First-principles data

1. bare W(110) surface, inhibitor layer of HCOOH (bound by HCOOH → CHO2* + ½ H2), 1.48 nm² surface unit cell: optB88-vdW//r²SCAN+rVV10 (remark: r2SCAN+rVV10 missed its lab check on layers' densities and losses; its electronic state is in doubt; the full layer is bonded otherwise than a lone molecule) stepwise reaction energy per added molecule for a coverage increase from 6.7 to 7.4 molecules/nm² -1.03 eV, stepwise reaction energy per added molecule for a coverage increase from 7.4 to 8.1 molecules/nm² -0.19 eV
2. amorphous MoO3 with 4.1 OH per nm² (a model of molybdenum's native oxide), inhibitor layer of ethanol (bound by EtOH + OH* → C2H5O* + H2O), 1.46 nm² cell: HSE06-D3(BJ)//r²SCAN+rVV10 (remark: r2SCAN+rVV10 missed its lab check on layers' densities and losses; one patch of a glass that a learned potential made) stepwise reaction energy per added molecule for a coverage increase from 0 to 0.7 molecules/nm² -0.39 eV, stepwise reaction energy per added molecule for a coverage increase from 0.7 to 1.4 molecules/nm² -0.19 eV, stepwise reaction energy per added molecule for a coverage increase from 1.4 to 2 molecules/nm² -0.05 eV, stepwise reaction energy per added molecule for a coverage increase from 2 to 2.7 molecules/nm² 0.14 eV, stepwise reaction energy per added molecule for a coverage increase from 2.7 to 3.4 molecules/nm² 0.10 eV, stepwise reaction energy per added molecule for a coverage increase from 3.4 to 4.1 molecules/nm² 0.64 eV
3. TiO2(101) (anatase, clean surface), ordered monolayer of the thiol C11H22S (R-SH → RS* + H*, R = undec-10-enyl, H* on a surface anion): BEEF-vdW on rev-vdW-DF2 geometries (remark: not checked against measurements; a small difference, which magnifies errors; at one density or more, protons moved, so the layer isn't quite the equation's product) ΔE per added molecule (2.58 → 3.45 molecules/nm², ΔE < 0 favorable) -0.9 eV, ΔE per added molecule (3.45 → 5.17 molecules/nm², ΔE < 0 favorable) -0.3 eV
4. pristine Mo(110), ordered monolayer of the sulfonic acid C12H26O3S (R-SO3H → RSO3* + ½ H2, R = dodecyl): r²SCAN+rVV10 on rev-vdW-DF2 geometries (remark: not checked against measurements; a small difference, which magnifies errors) ΔE per added molecule (3.58 → 4.09 molecules/nm², ΔE < 0 favorable) -4.0 eV, ΔE per added molecule (4.09 → 4.77 molecules/nm², ΔE < 0 favorable) -4.2 eV
5. bare Cu(111) surface, inhibitor layer of ethanol (bound by EtOH → C2H5O* + ½ H2), 1.48 nm² surface unit cell: optB88-vdW//r²SCAN+rVV10 (remark: r2SCAN+rVV10 missed its lab check on layers' densities and losses) stepwise reaction energy per added molecule for a coverage increase from 0 to 0.7 molecules/nm² -0.41 eV, stepwise reaction energy per added molecule for a coverage increase from 0.7 to 1.3 molecules/nm² -0.41 eV, stepwise reaction energy per added molecule for a coverage increase from 1.3 to 2 molecules/nm² -0.42 eV, stepwise reaction energy per added molecule for a coverage increase from 2 to 2.7 molecules/nm² -0.33 eV, stepwise reaction energy per added molecule for a coverage increase from 2.7 to 3.4 molecules/nm² -0.30 eV, stepwise reaction energy per added molecule for a coverage increase from 3.4 to 4 molecules/nm² -0.35 eV
6. adsorbate-free monoclinic HfO2(-111) surface, ordered monolayer of the carboxylic acid C12H24O2 (R-COOH → RCOO* + H*, R = undecyl, H* on a surface anion): BEEF-vdW on rev-vdW-DF2 geometries (remark: not checked against measurements; a small difference, which magnifies errors) ΔE per added molecule (2.29 → 4.58 molecules/nm², ΔE < 0 favorable) -1.5 eV
7. α-cristobalite SiO2(101) with 4.9 single silanols per nm², ordered monolayer of the silanetriol C11H24O3Si (O-H* + R-Si(OH)3 → O-Si(OH)2R* + H2O, R = undec-10-enyl): BEEF-vdW on rev-vdW-DF2 geometries (remark: not checked against measurements; the silanes aren't cross-linked; a small difference, which magnifies errors) ΔE per added molecule (2.45 → 4.90 molecules/nm², ΔE < 0 favorable) -1.0 eV
8. clean TiN(100) surface, ordered monolayer of the thiol C10H5F17S (R-SH → RS* + ½ H2, R = 1H,1H,2H,2H-perfluorodecyl): BEEF-vdW on rev-vdW-DF2 geometries (remark: not checked against measurements; a small difference, which magnifies errors) ΔE per added molecule (2.80 → 3.20 molecules/nm², ΔE < 0 favorable) -1.8 eV, ΔE per added molecule (3.20 → 3.74 molecules/nm², ΔE < 0 favorable) -1.1 eV
9. a-Al2O3 (7.2 OH/nm²), inhibitor layer of pinacolborane (bound by HBpin + H* → BC6H12O2* + H2), 1.11 nm² surface unit cell: r²SCAN+rVV10 (remark: this method missed its lab check on layers' densities and losses; one patch of a glass that a learned potential made; the slab has a lower form) stepwise reaction energy per added molecule for a coverage increase from 0 to 0.9 molecules/nm² -1.74 eV, stepwise reaction energy per added molecule for a coverage increase from 0.9 to 1.8 molecules/nm² -1.78 eV, stepwise reaction energy per added molecule for a coverage increase from 1.8 to 2.7 molecules/nm² -1.53 eV, stepwise reaction energy per added molecule for a coverage increase from 2.7 to 3.6 molecules/nm² -0.74 eV
10. amorphous Si3N4 with 4.3 NH2 and 4.3 NH per 100 Å² of surface, inhibitor layer of pyrrole (bound by pyrrole → C4H4N* + H*, opening a bond of the surface), 1.16 nm² surface unit cell: optB88-vdW//r²SCAN+rVV10 (remark: r2SCAN+rVV10 missed its lab check on layers' densities and losses; one more molecule would fit; one patch of a glass that a learned potential made; sensitive to the site; the slab has a lower form; this layer may not form) stepwise reaction energy per added molecule for a coverage increase from 0.9 to 1.7 molecules/nm² -1.15 eV, stepwise reaction energy per added molecule for a coverage increase from 1.7 to 2.6 molecules/nm² -0.14 eV
11. pristine Co(0001), ordered monolayer of the amine C18H39N (R-NH2 → RNH2*, R = octadecyl): BEEF-vdW on rev-vdW-DF2 geometries (remark: not checked against measurements; a small difference, which magnifies errors) ΔE per added molecule (3.81 → 4.76 molecules/nm², ΔE < 0 favorable) -2.9 eV, ΔE per added molecule (4.76 → 5.44 molecules/nm², ΔE < 0 favorable) -1.2 eV
12. pristine Ru(0001), ordered monolayer of the thiol C4H10S (R-SH → RS* + ½ H2, R = butyl): r²SCAN+rVV10 on rev-vdW-DF2 geometries (remark: not checked against measurements; a small difference, which magnifies errors) ΔE per added molecule (3.97 → 4.54 molecules/nm², ΔE < 0 favorable) -2.7 eV, ΔE per added molecule (4.54 → 5.29 molecules/nm², ΔE < 0 favorable) -2.4 eV
13. bare Cu2O(111), ordered monolayer of the amine C18H39N (R-NH2 → RNH2*, R = octadecyl): optB88-vdW on rev-vdW-DF2 geometries (remark: not checked against measurements; a non-stoichiometric surface may be more stable; a small difference, which magnifies errors; at one density or more, not every molecule is bonded to the surface; at one density or more, includes a rearrangement of the surface) ΔE per added molecule (3.23 → 4.84 molecules/nm², ΔE < 0 favorable) -2.8 eV